When Ba2YAlO5 in Imma (using the Ba2InAlO5 cell parameters) is calculated with DFT (r2SCAN), the wavenumber of the lowest-lying optical phonon at the Brillouin zone centre (negative if imaginary) is -65.18 cm-1.

When ordered In0.5Al0.5P0.5Sb0.5 in R3m (+2.4% axial strain along [1-100] at fixed cross-section) is calculated with hybrid DFT (HSE06), the elastic strain energy is 5.374 meV atom⁻¹ and the tension-positive uniaxial stress is 2.545 GPa.

When ordered Sn0.5Ge0.5S0.5Se0.5 in Pmmn (under an applied pressure of 1 GPa) is calculated with DFT-PBEsol, the wavenumber of the lowest-lying optical phonon at the Brillouin zone centre (negative if imaginary) is -47.81 cm-1.

When Rb2CdSnCl6 in R-3 is calculated with PET-OMAD-S (machine-learned potential), the atomic volume is 29.6 Å³ per atom.